Simulation summary

a fit to the RPA's screening (on r2SCAN's bands) predicts that tetragonal MgRb2Cl4 [I4/mmm] has a screening wave vector of 1.27 Å⁻¹.
a fit to the RPA's screening (on r2SCAN's bands) predicts that rhombohedral LiGeBr3 [R-3] has a screening wave vector of 1.16 Å⁻¹.
a fit to the RPA's screening (on r2SCAN's bands) gives β-ZrNCl a screening wave vector of 1.37 Å⁻¹.
a fit to the RPA's screening (on r2SCAN's bands) predicts that chalcopyrite AlCuS2 has a screening wave vector of 1.29 Å⁻¹.
a fit to the RPA's screening (on r2SCAN's bands) gives 4H-PbI2 a screening wave vector of 1.11 Å⁻¹.
a fit to the RPA's screening (on r2SCAN's bands) gives NaAlSe2 [I4/mcm] a screening wave vector of 1.17 Å⁻¹.
a fit to the RPA's screening (on r2SCAN's bands) predicts that body-centered cubic Ag3PO4 has a screening wave vector of 1.42 Å⁻¹.
a fit to the RPA's screening (on r2SCAN's bands) predicts that rock-salt NaCl [Fm-3m] has a screening wave vector of 1.25 Å⁻¹.
a fit to the RPA's screening (on r2SCAN's bands) gives monoclinic MgNa4Ge2Se6 [C2] a screening wave vector of 1.16 Å⁻¹.
a fit to the RPA's screening (on r2SCAN's bands) gives defect chalcopyrite Al2HgSe4 a screening wave vector of 1.19 Å⁻¹.